PBEsol gives Hf2Ge (space group I4/mcm) a density of states within about 0.2 eV of the Fermi energy of 0.399 states/eV per atom.